Calculated properties

Within HSE06+D3(BJ), ZrTi2SnTe8 (P2) is found to have a calculated bandgap of 0.00 eV.

Rh4Zn3As (I4/mmm) was studied in optB86b-vdW, where its calculated bandgap equals 0.00 eV.

Within MS2, TaNiPt (C2/m) (at 1.5 GPa) is found to have a calculated bandgap of 0.00 eV.

KLiNb2S6 (R3) (+2% biaxial strain in the (10-10) plane) was studied in r²SCAN-L, where its calculated bandgap equals 1.39 eV.